First-principles data

crystal, case, functional, remark, activation barrier with respect to the separately adsorbed reactants [eV]
ALD surface step MoCl4* + H* → MoCl3* + HCl* on Mo(110) with 10.7 nm⁻² of preadsorbed H, lateral cell area: 1.12 nm², rev-vdW-DF2, "this method missed its lab check on clean surfaces' barriers; it may split as it lands; the barrier may be too high, as the path starts above the reactants' lowest state; only an estimate, as no saddle converged", 2.64
reaction CCCHO* + O* → CCCO* + OH* on the Rh(211) surface, -, r2SCAN+rVV10//rev-vdW-DF2, the same calculation in rev-vdW-DF2 missed its lab check; the slab's lower magnetic state isn't used, 1.21
the reaction Ru(CH2CHCHCH2)(PhEt)* + O* → Ru(CH2CHCHCH2)* + cyclo[C(CH2CH3)(O)CHCHCHCHCH]* on Ru(0001), PhEt: ethylbenzene, RPBE//rev-vdW-DF2, "the path may rise further; only an estimate, as no saddle converged", 1.44